Calculated properties

According to r2SCAN+rVV10 on rescaled PBEsol geometries, the solute element Si at the (110)-oriented free surface of cubic W [No. 229] (unreconstructed vicinal (5 4 1̄) surface, steps along [11̄1], terrace width 11.6 Å, one Si atom per 8.2 Å of step length) (remark: this method missed its lab check) has a step-edge binding energy Eb (most favourable terrace site to most favourable step site, positive for attraction to the step) of 0.48 eV, a step energy change Δβ per unit length (Si moved from terrace to step) of -59 meV/Å, a dilute-limit Boltzmann estimate of log10(best step site occupancy/best terrace site occupancy) at 25 °C of 8.2, a dilute-limit Boltzmann estimate of log10(best step site occupancy/best terrace site occupancy) at 200 °C of 5.2 and a dilute-limit Boltzmann estimate of log10(best step site occupancy/best terrace site occupancy) at 400 °C of 3.6.

According to HSE06 on r2SCAN geometries, the Se recoil in WSe₂ (2H phase, one run with a 51.4 eV PKA bonded to 3 W atoms, 150-atom cell at 0 K, r2SCAN+rVV10 lattice constants, PKA launched ~3° off [101̄0] and 65° from the vector to a bonded neighbour, aimed 1.5 Å wide of the W atom 3.9 Å in front) (remark: not checked against measurements) has an E_stored (relaxed defect configuration) of 7.64 eV.

According to harmonic transition-state theory on RPBE//rev-vdW-DF2, the decomposition of chemisorbed or physisorbed Hf(NH)F to surface-bound Hf(NH) and F on Hf/N-terminated HfN(100) has a lg(k_fwd/s⁻¹) at 200 °C of -2.1, a lg(k_fwd/s⁻¹) at 300 °C of 0.5, a lg(k_fwd/s⁻¹) at 400 °C of 2.4 and a log10(k_rev/s⁻¹) at 300 °C, per site at unit coverages of 5.5.

At the r2SCAN+rVV10 level, (In, Nb) co-doped SrZrO₃ perovskite (1 In and 1 Nb on Zr sites per 8 f.u.) (most favorable arrangement found, cell and ions relaxed, space group P1̄, referred to pseudo-cubic axes a ≤ b ≤ c) (remark: not checked against measurements) shows a cell length a of 4.082 Å, a cell parameter along the b axis of 4.090 Å, a lattice constant c of 4.099 Å, a V/Z of 68.42 Å3, an average inter-octahedral bond angle at the shared anions of 156.0 ° and a maximum deviation from 90° of the angles between lattice vectors of 0.4 °.